compound	symmetry	method	shortest Ni–Ni bond length [Å]	shortest Ni–Zn distance [Å]	shortest Ni–Pt distance [Å]
monoclinic Ni₃Pt₄Zn₂	C2/m	r2SCAN	2.54	2.58	2.60